First-principles data

Si vacancy with added 2 H near the interface of SiO2 on Si(001) (model 3), 3.4 Å into the Si from interface 1 | HSE06 (remark: one site in one model; includes a wider rearrangement of the stack; this method missed its lab check) | +2/0 CTL with respect to the VBM of Si: 0.01 eV